DFT results

crystal; symmetry; case; theory; result
W₂SiB₂; Pmmn; -; DFT (r2SCAN); volume per atom 11 A^3/atom
AgGaTe2; I-42d; (101) surface; r²SCAN+rVV10; surface energy per unit area 0.4 J/m²
CoIrP₄ (cobalt iridium phosphide); P2₁; -; hybrid DFT (HSE06); theoretical bandgap 1.1 eV
PdBa₂S₂F₂; Cmcm; -; G0W0@r²SCAN (with r²SCAN's spin-orbit coupling added); "theoretical minimum direct band gap (G0W0+SOC) 1.99 eV; theoretical Eg,dir − Eg (G0W0+SOC) 0.08 eV"